First-principles data

Task: estimate the PBE+U result for monoclinic Y2ZnCrO6 [P2_1/c, no. 14].
Answer: formation energy -3.0 eV/atom

Task: estimate the r2SCAN meta-GGA result for rhombohedral In2TeN [R-3m, no. 166].
Answer: formation energy 0.2 eV/atom

Q: What does PW91 give for orthorhombic AuCu2Sn [Amm2, no. 38]?
A: The formation energy is 0.0 eV/atom.

Task: estimate the PET-OMat-S (machine-learned potential) result for a sheet of ZrSn2S6.
Answer: formation energy -0.7 eV/atom

Task: estimate the DFT (PBE) result for monoclinic Cu2Al2S3Se [C2, no. 5] (remark: doubtful: it includes the strain energy of another functional's geometry).
Answer: formation energy -0.8 eV/atom

Q: What does PET-OMat-S (machine-learned potential) give for monoclinic Nb3W3Co6Ni [Cm, no. 8]?
A: The formation energy is -0.1 eV/atom.

Task: estimate the DFT (PBEsol) result for MnV2RuO6 [R3].
Answer: formation energy -1.8 eV/atom

Q: What does PBE+rVV10L give for orthorhombic Hf2N2O [Cmc2_1, no. 36]?
A: The formation energy is -2.1 eV/atom.

Task: estimate the DFT (PBEsol) result for In3GaAlSb5 [R3m].
Answer: formation energy -0.1 eV/atom

Task: estimate the PBE+U result for monoclinic NaMnOF3 [P2_1, no. 4].
Answer: formation energy -2.5 eV/atom

Q: What does DFT (PBEsol) give for orthorhombic HfZr3O8 [C222, no. 21]?
A: The formation energy is -3.5 eV/atom.

Task: estimate the r2SCAN meta-GGA result for tetragonal PbSi9 [I-4m2, no. 119] (remark: doubtful: it includes the strain energy of another functional's geometry).
Answer: formation energy 0.1 eV/atom